[r²SCAN] In at the Σ9 (114)[1-10] symmetric tilt grain boundary in bcc Mo, substituting for Mo 1.3 Å from the boundary plane, one solute atom per 0.84 nm² (remark: this method missed its lab check): ΔE_seg (bulk Mo substitutional reference, negative = exothermic segregation) = -0.17 eV